Computed values

When the reaction OH(surface) + 1/2 Cl2(g) → Cl(surface) + 1/2 O2(g) + 1/2 H2(g) on Cl-exchanged OH,H-co-terminated Si(100)-(2×1) (one OH and one H per dimer, every OH on the same side of the row) with 1.7 OH per nm² converted to Cl (surface area of 1.18 nm² per cell) is calculated with r2SCAN+rVV10 (remark: this method missed its lab check on metals), the mean reaction energy between zero coverage and this coverage is 1.31 eV.